At the ωB97M-V/SMD//B3LYP-D4 level, the intermediate in the aqueous cleavage of the Si-Cl bond of Si(SiH3)3-Cl (a cluster model of silicon after a halogen's etch) by acid hydrolysis with H3O⁺ (4 further explicit waters, etchant at 1 mol/L, associative path; at this point: adduct) shows a Si-Cl Wiberg bond order (bond to the leaving group) of 0.44, an intrinsic atomic orbital charge on the central Si of 0.30 e, an intrinsic atomic orbital charge on the leaving Cl of -0.59 e and a Si-O Wiberg bond order (new bond) of 0.34.